Simulation summary

Task: estimate the r2SCAN result for YThN2 (R-3m).
Answer: E_surf for the lowest-energy termination of the most easily formed face 1.15 J m-2 and electron work function for the energetically most favorable surface orientation and termination 1.95 eV

Q: What does r2SCAN give for MgScReN4 (P4122)?
A: The formation energy is -0.9 eV atom⁻¹.

Task: estimate the r2SCAN result for the point defect Va_O^{0} in Ba3Ir2O7 (I4/mmm) (O-rich).
Answer: formation enthalpy 3.1 eV

Task: estimate the r²SCAN+rVV10 result for LaOs2B2 (P6222).
Answer: density 11.71 g cm⁻³, formation energy ΔE_cp relative to the most competing phases 85 meV per atom, cohesion energy 7.21 eV atom⁻¹ and electronic density of states at the Fermi level N(E_F) 0.57 per eV per atom

Task: estimate the r2SCAN result for lanthanum tungsten nitride (R3c).
Answer: shear modulus 57 GPa and Young's modulus 155 GPa

Task: estimate the r²SCAN+rVV10 result for Ca2SbI (R-3m).
Answer: atomic volume 34 Å3/atom

Q: What does r2SCAN give for Ni11Ru11Al20Te2 (P-4m2) (remark: the magnetic order is undecided)?
A: The net magnetization is 0.0 Bohr magnetons per atom.

Task: estimate the r2SCAN result for MnNi2ZnN (P4/mmm).
Answer: site magnetic moment (max.) 3.02 Bohr magnetons, μ_0M_s 0.00 T, abs(P(E_F)) 0.00 % and energetic preference for ferromagnetism over the lowest-lying alternative ordering -68 meV per magnetic atom